{"formula": "Y4Ir3Ge", "sg": "Pmm2", "xc": "r2SCAN meta-GGA", "Y-4d N(EF) per eV per Y atom": 0.39, "Ir-5d N(EF) per eV per Ir atom": 0.35, "Ge-4s N(EF) per eV per Ge atom": 0.015, "Ge-4p N(EF) per eV per Ge atom": 0.74}
{"formula": "YTiCo4", "sg": "F-43m", "xc": "r2SCAN meta-GGA", "elastic stiffness C11 [GPa]": 165, "elastic stiffness C12 [GPa]": 123, "elastic stiffness C44 [GPa]": 64.6}
{"formula": "Y3BC3", "sg": "Cmcm", "xc": "r2SCAN meta-GGA", "average Bader volume of Y [Å3]": 14.3, "average Bader volume of B [Å3]": 4.9, "average Bader volume of C [Å3]": 19.4}
{"formula": "Na2(O2)Cl", "sg": "C2/m", "xc": "r2SCAN meta-GGA", "hull distance [meV atom⁻¹]": 7, "cohesive energy [eV per atom]": 3.17, "calculated density [g/cm^3]": 2.22}
{"formula": "YPu3O8", "sg": "R-3m", "xc": "r²SCAN+U", "net magnetization [Bohr magnetons per atom]": 0.92}
{"formula": "Ac2CuPdO6", "sg": "P21/c", "xc": "r²SCAN+U", "V/N [Å^3/atom]": 12.9}
{"formula": "MnCl2F", "sg": "C2/m", "xc": "r²SCAN+U", "in-plane electron effective mass [m_e]": 0.78, "electron density-of-states effective mass [m_e]": 0.93, "NC (300 K) [cm^-3]": 2.2e+19, "E(next same-spin CB) − E(lowest CB) [eV]": 3.13, "hole effective mass mh* [m_e]": 4.9, "mh* (∥ layers) [m_e]": 3.3}
{"formula": "PdAuAl2", "sg": "P4/mmm", "xc": "r2SCAN meta-GGA", "450 nm reflectance [%]": 63, "550 nm reflectance [%]": 62, "633 nm reflectance [%]": 61, "650 nm reflectance [%]": 61}
{"formula": "MnN2F4", "sg": "C2/m", "xc": "r²SCAN+U+rVV10 shifted to the HSE06 gap", "RI at 589 nm (54° from the c axis)": 1.54, "refractive index at 589 nm for light polarized along b": 1.61, "real part of the refractive index at 589 nm with the electric field 20° off the a axis": 1.77}
{"formula": "CrCo2B4", "sg": "Immm", "xc": "r2SCAN meta-GGA", "logarithmic derivative of the magnetic moment with respect to volume": 4.70, "bulk modulus under hydrostatic loading [GPa]": 294}
{"formula": "Ce3NiSiS7", "sg": "P63", "xc": "r2SCAN meta-GGA", "net magnetization [Bohr magnetons per atom]": 0.17}
{"formula": "C2H8Cl2N4NiS2", "sg": "Cc", "xc": "r²SCAN+rVV10", "elastic stiffness C11 [GPa]": 39.9, "elastic stiffness C12 [GPa]": 15.7, "elastic stiffness C13 [GPa]": 14.0, "elastic stiffness C22 [GPa]": 15.9, "elastic stiffness C23 [GPa]": 10.0, "elastic stiffness C33 [GPa]": 32.5}